Compound	System	Theory	Remark	Result
W(110) + (2×1)-O(3-fold hollow) at θ = 1/2	bis(ethylcyclopentadienyl)ruthenium adsorbed on a full inhibitor layer of butanethiol (bound by BuSH → C4H9S* + ½ H2; 5.3 per nm²), less one molecule per cell,, 1.70 nm² cell	optB88-vdW//r2SCAN+rVV10	not checked against measurements; the reference layer relaxed to a lower form	molecular adsorption energy (negative if bound) -0.92 eV
bare cubic TaN(100), distorted	reaction C4H10O3P* + H2O → BuPO3H2 + OH* at a full inhibitor layer of butylphosphonic acid (bound by BuPO3H2 → PC4H10O3* + ½ H2; 5.2 per nm²), 1.54 nm² cell	r2SCAN+rVV10	this method missed its lab check on layers' densities and losses; the ideal slab's distortion is peculiar to this cell; the reference surface relaxed to a lower form	reaction barrier from the adsorbed state 0.29 eV; transition-state energy relative to the separated reactants 0.14 eV
bare Cu(111)	TiBr4 adsorbed on a full inhibitor layer of aniline (bound by aniline → C6H6N* + ½ H2; 5.4 per nm²), less one molecule per cell,, 1.48 nm² cell	r2SCAN+rVV10	-	d(Br_mol···H_inh), shortest 2.92 Å; z-position of the precursor Ti relative to the top heavy atom of the undisturbed layer 3.5 Å; net Bader charge of the adsorbed molecule -0.16 e
pristine (100) surface of TiN	reaction RuCpEt(CO)2 → Ru(C5H5)(CO)2* + Et* (RuCpEt(CO)2 = dicarbonyl(cyclopentadienyl)(ethyl)ruthenium) at a full inhibitor layer of bis(dimethylamino)dimethylsilane (bound by SiMe2(NMe2)2 → SiC4H12N* + C2H6N*; 1.1 per nm²), 1.78 nm² cell, gas at 10 Pa	transition-state theory on r2SCAN+rVV10	not checked against measurements; its electronic state is in doubt; other bonds change too; the inhibitors move aside, over an unknown barrier; the product can fall back, so it assumes a further step that takes 1 s; with estimated vibrations	log10 of the net rate per site in s⁻¹ at 150 °C, ignoring competing reactions -7.7; log10 of the net rate per site in s⁻¹ at 250 °C, ignoring competing reactions -8.6; log10 of the net rate per site in s⁻¹ at 350 °C, ignoring competing reactions -9.6
amorphous HfO2 with 6.7 OH per nm²	reaction O-H* + Hf(NMe2)4 → O-Hf(NMe2)3* + HNMe2 (Hf(NMe2)4 = tetrakis(dimethylamido)hafnium) at a full inhibitor layer of isopropanol (bound by iPrOH + OH* → C3H7O* + H2O; 5.0 per nm²), less one molecule per cell,, 1.19 nm² cell, gas at 10 Pa	transition-state theory on ωB97M-V//r2SCAN+rVV10	not checked against measurements; one patch of a glass that a learned potential made; with estimated vibrations	Arrhenius activation energy E$_{a}$ with the adsorbed state as initial state, T = 250 °C 2.36 eV; common logarithm of the forward reaction rate coefficient (per second, from the adsorbed state) at 250 °C -12.8; log10 k$_{r}$ (reverse reaction, k$_{r}$ in s⁻¹) at 250 °C 8.2; log10 of the reaction probability at 250 °C -25.2
amorphous MoO3 with 4.1 OH per nm² (a model of molybdenum's native oxide), carrying the product of O-H* + Ru(dmpd)2 → O-Ru(dmpd)* + Hdmpd	H2 adsorbed, 1.46 nm² cell	transition-state theory on r2SCAN+rVV10	not checked against measurements; one patch of a glass that a learned potential made; the precursor's own reaction is doubtful	decadic logarithm of the molecular desorption rate constant in s⁻¹ at 450 °C 13.2
amorphous Si$_{3}$N$_{4}$ with surface densities of 4.3 NH$_{2}$ and 4.3 NH per nm²	reaction [C6H5O]* + Hf(NMe2)4 → NMe2* + [C6H5O]Hf(NMe2)3 (Hf(NMe2)4 = tetrakis(dimethylamido)hafnium) at a full inhibitor layer of phenol (bound by phenol → C6H5O* + H*; 1.7 per nm²), less one molecule per cell,, 1.16 nm² cell	r2SCAN+rVV10	not checked against measurements; from a constrained structure, not a true saddle; its edge-sharing tetrahedra may be unusually reactive; one patch of a glass that a learned potential made; the slab has a lower form	transition-state energy relative to the separated reactants 0.16 eV; reaction barrier from the adsorbed state 1.29 eV
amorphous Al$_{2}$O$_{3}$ with 7.2 OH/nm²	H2 adsorbed on a full inhibitor layer of butyltrihydroxysilane (bound by Si(nBu)(OH)3 + OH* → SiC4H11O3* + H2O; 3.6 per nm²), 1.11 nm² cell	transition-state theory on ωB97M-V//r2SCAN+rVV10	r2SCAN+rVV10 missed its lab check on layers' densities and losses; one patch of a glass that a learned potential made; the slab has a lower form	decadic logarithm of the molecular desorption rate constant in s⁻¹ at 150 °C 12.7; decadic logarithm of the molecular desorption rate constant in s⁻¹ at 250 °C 12.6; decadic logarithm of the molecular desorption rate constant in s⁻¹ at 350 °C 12.5; decadic logarithm of the molecular desorption rate constant in s⁻¹ at 450 °C 12.4
methyl-functionalized amorphous SiO$_{2}$ (model of SiOCH) with 2.8 Si-CH$_{3}$/nm² and 1.4 OH/nm²	reaction CCTBA → Co2(CO)5(C6H10)* + CO (CCTBA = dicobalt hexacarbonyl tert-butylacetylene) at a full inhibitor layer of (dimethylamino)trimethylsilane (bound by SiMe3(NMe2) + H* → SiC3H9* + C2H7N; 0.7 per nm²), 1.45 nm² cell	HSE06-D3(BJ)//r2SCAN+rVV10	not checked against measurements; one patch of a glass that a learned potential made; the slab may have a lower form	ΔE, separated reactants → adsorbed products 0.59 eV; ΔE$_{rxn}$ (separated reactants → separated products) 0.87 eV
pristine Ru(0001)	tetrakis(dimethylamido)hafnium adsorbed on a full inhibitor layer of CF3C2H4SH (bound by CF3C2H4SH → C3H4SF3* + ½ H2; 5.7 per nm²), 1.57 nm² cell	r2SCAN+rVV10	not checked against measurements	molecular adsorption energy (negative if bound) -0.54 eV
native oxide of tungsten, modeled as amorphous WO$_{3}$ with 4.1 OH per nm²	reaction [C2H5O]* + MoCl5 → Cl* + [C2H5O]MoCl4 at a full inhibitor layer of ethanol (bound by EtOH + OH* → C2H5O* + H2O; 3.4 per nm²), 1.46 nm² cell, gas at 10 Pa	transition-state theory on optB88-vdW//r2SCAN+rVV10	not checked against measurements; a higher saddle may lie on the way; an unconfirmed saddle; one patch of a glass that a learned potential made; with estimated vibrations	common logarithm of the forward reaction rate coefficient (per second, from the adsorbed state) at 400 °C -0.6
pristine Mo(110)	reaction CoCp2 → C10H9Co* + H* (by C-H scission; CoCp2 = bis(cyclopentadienyl)cobalt), 1.12 nm² cell, gas at 10 Pa	transition-state theory on optB88-vdW//r2SCAN+rVV10	r2SCAN+rVV10 missed its lab check on sticking probabilities; crowded by its periodic images; the adsorbed molecule has a nearly broken bond	Arrhenius activation energy E$_{a}$ with the adsorbed state as initial state, T = 250 °C 0.46 eV; common logarithm of the forward reaction rate coefficient (per second, from the adsorbed state) at 250 °C 8.8
clean Si(100)-p(2×2) with buckled dimers	reaction SiCl4 → SiCl3* + Cl*, 1.18 nm² cell, gas at 10 Pa	transition-state theory on r2SCAN+rVV10	this method missed its lab check on sticking probabilities; a lower path may exist; the path was followed in a higher electronic state	Arrhenius activation energy E$_{a}$ with the adsorbed state as initial state, T = 250 °C 0.34 eV; log10 of the frequency factor for reaction of the adsorbed molecule in s⁻¹ at 250 °C 12.2